{"compound": "Cu2V4O11", "space_group": "C2/m", "system": "element: Cu, temperature: 600, vacancies: 4", "method": "PET-MAD corrected by r2SCAN+U, by classical dynamics", "log10 partial ionic conductivity of copper at 600 K with 4% of Cu sites unoccupied (DFT-corrected force-field MD, value or upper bound) [S/cm]": -1.58, "Arrhenius barrier E_act for Cu diffusion at a vacancy fraction of 4% on Cu sites, by MD with a DFT-corrected force field [eV]": 0.10}